Q: What does hybrid DFT (HSE06) give for As1 B4 P1 Sb2 in Amm2, No. 38?
A: The computed lowest direct band-gap energy E_dir is 1.346 eV.

Q: What does OFR2 give for Cl4 Cr1 Rb2 in I4/mmm, No. 139?
A: The magnetization M is 0.57 μ_B/atom.